{"formula": "subsurface N interstitial in Si-terminated C49-TiSi2(021)", "case": "axes a < c < b, 1.2 N atoms/nm², most stable site 2.37 to 4.73 Å deep", "xc": "BEEF-vdW on rescaled rev-vdW-DF2 geometries", "remark": "the same calculation in rev-vdW-DF2 missed its lab check on pure metals; the real surface would probably be partly covered by its own adatoms", "absorption energy of N relative to NH3(g) − 3/2 H2(g) (negative = exothermic) [eV]": 1.93, "energy relative to adsorbed N [eV]": 2.24}